| compound | symmetry | method | result |
|---|---|---|---|
| Sr$_2$LuCrO$_6$ | C2/m, No. 12 | r2SCAN+U | magnitude of the Lu quadrupole coupling constant 526 MHz; position of the highest-frequency peak in the lutetium NQR spectrum 105 MHz; V$_{zz}$ at the Cr nucleus 6.79 ×10²¹ V/m²; Cr-site field-gradient asymmetry parameter 0.57; magnitude of the Cr quadrupole coupling constant 24.6 MHz; position of the highest-frequency peak in the chromium NQR spectrum 13.0 MHz |
| Ca$_2$Pt$_4$CuAl$_3$ | P$\bar{4}$m2, No. 115 | r²SCAN | magnitude of the Cu quadrupole coupling constant 0.929 MHz; position of the highest-frequency peak in the copper NQR spectrum 0.464 MHz |
| Ca2MgPd3Al4 | P-4m2 | r²SCAN | magnitude of the Mg quadrupole coupling constant 0.841 MHz; position of the highest-frequency peak in the magnesium NQR spectrum 0.252 MHz |
| Li2AcInS4 | I-42m | r²SCAN | magnitude of the S quadrupole coupling constant 12.6 MHz; position of the highest-frequency peak in the sulfur NQR spectrum 6.49 MHz |